{"compound": "InS", "space_group": "R3m", "method": "r²SCAN", "energy of formation [eV/atom]": -0.60, "measured": "InS (Pnnm): formation enthalpy = -138.1 kJ/mol (298.15 K)"}
{"compound": "Li2SrMgF6", "space_group": "R3, #146", "method": "r²SCAN", "net moment [μB/atom]": 0.00}
{"compound": "Mg2Cd2InAsSe4", "space_group": "R3m, #160", "method": "r²SCAN", "bulk modulus [GPa]": 52}
{"compound": "KVCl6", "space_group": "I-4", "system": "(100) surface", "method": "r2SCAN+rVV10", "surface energy [J/m2]": 0.15}
{"compound": "TiWO5", "space_group": "I4, #79", "method": "r2SCAN+U", "shear modulus [GPa]": 61, "Young's modulus [GPa]": 163}
{"compound": "Zn2SiO4", "space_group": "R-3", "method": "PBEsol", "net moment [μB/atom]": 0.00}
{"compound": "rock salt lutetium monosulfide", "space_group": "Fm-3m, #225", "method": "r²SCAN", "phonon-limited resistivity at 300 K [μΩ cm]": 25.8}
{"compound": "Sc2Hf3N4", "space_group": "P-3m1, #164", "method": "r²SCAN", "net moment [μB/atom]": 0.00}
{"compound": "Hg2Ni3O8", "space_group": "C2/m", "system": "temperature: 600, bands: hse06, carriers: holes, doping: 19", "method": "phonons at Γ and the response to a field (r2SCAN+U+rVV10)", "static permittivity, as AMSET was given it": 15.6, "polar phonon's effective energy [meV]": 34}
{"compound": "B2P2O7F2", "space_group": "P-1, #2", "method": "HSE06", "calculated band gap [eV]": 9.25}
{"compound": "Pt8Si3B", "space_group": "Cm, #8", "method": "r²SCAN", "energy of formation [eV/atom]": -0.64}
{"compound": "Be2Si2C3", "space_group": "I-4m2, #119", "system": "temperature: 300, grain: 20", "method": "r2SCAN+rVV10", "lattice thermal conductivity along c at 300 K by the Boltzmann equation in r2SCAN [W/(m K)]": 54.93}